Computed values

Ag₃Cu₃SnSb (Pmm2), at 16 GPa | PBEsol | longest Ag–neighbour distance in the first coordination sphere 2.902 Å | (V − V0)/V0 -10.46 %
Ag₅CuSn₂ (Pmm2), -1.5% equibiaxial strain in (001) | PBEsol | longest Ag–neighbour distance in the first coordination sphere 3.060 Å | relative change in the (001) interplanar spacing 2.149 %
MoAg (Cmmm), -1.6% equibiaxial strain in (001) | PBEsol | longest Ag–neighbour distance in the first coordination sphere 2.937 Å | relative change in the (001) interplanar spacing 1.609 %
InAg3O2 (Cmce), -1% biaxial strain in the (100) plane | PBEsol | longest Ag–neighbour distance in the first coordination sphere 2.059 Å
AgCu₂Al (Imm2), uniaxial [001] strain of -1.6% | PBEsol | longest Ag–neighbour distance in the first coordination sphere 2.796 Å | average Poisson strain 0.699 %
Ag₂Cu₃NiSn₂ (Pm), uniaxial [001] strain of +3% | PBEsol | longest Ag–neighbour distance in the first coordination sphere 3.035 Å | average Poisson strain -1.177 %
Ag₅AuIn₂ (C222), uniaxial [010] strain of +1.6% | PBEsol | longest Ag–neighbour distance in the first coordination sphere 2.966 Å | average Poisson strain -0.622 %
AgAu₂Sn (Pmm2), uniaxial [010] strain of +2.4% | r²SCAN | longest Ag–neighbour distance in the first coordination sphere 3.037 Å | average Poisson strain -0.994 %